Calculated properties

r²SCAN-D4//ωB97X-D3(BJ) predicts that the gas-phase dissociative ionization e⁻ + Sb(SiMe3)Cl2 → Sb(SiMe3)Cl + Cl⁺ + 2 e⁻ (remark: not checked against measurements) has a thermochemical threshold energy at 0 K of 16.38 eV.

r²SCAN-D4//ωB97X-D3(BJ) predicts that the gas-phase dissociative electron attachment e⁻ + NbHEt4 → NbEt4 + H⁻ (remark: not checked against measurements) has a thermochemical threshold energy at 0 K of 1.70 eV.

CCSD(T)//ωB97X-D3(BJ) gives the gas-phase dissociative electron attachment e⁻ + SnCl3(NMe2) → SnCl2(NMe2) + Cl⁻ (remark: not checked against measurements) a thermochemical threshold energy at 0 K of -0.16 eV.

CCSD(T)//ωB97X-D3(BJ) gives the electron-induced ion-pair dissociation of gaseous Pt(C2H4)(CO)2 into C2H4⁺ and Pt(CO)2⁻ (remark: not checked against measurements) a thermochemical threshold energy at 0 K of 10.63 eV.